DFT results

Ta<sub>2</sub>C (P-3m1), Au replacing Ta by r2SCAN → atomic magnetic moment of gold 0 μB, trace of the relaxation volume tensor 1.6 Å³, minimum Au-C distance 2.53 Å, minimum Au-Ta distance 2.79 Å